Computed values

* tetragonal Cr1 Ir2 Ti3 in P4/mmm: r2SCAN mean Bader basin volume (Ti) 9.5 Å³, mean Bader basin volume (Cr) 15.8 Å³, mean Bader basin volume (Ir) 21.3 Å³
* CuGaRhO4 in Imma: HSE06 sizes of the largest moments within atomic spheres (Cu) 0.75 μB
* orthorhombic Ga5 La1 Pd2 in Immm: r2SCAN quadrupole coupling size (Pd) 21.1 MHz, highest NQR line (Pd) 6.24 MHz
* orthorhombic Co1 Si3 V12 in Pmmm: r2SCAN elastic constant (C44) 103 GPa, elastic constant (C55) 105 GPa, elastic constant (C66) 88.8 GPa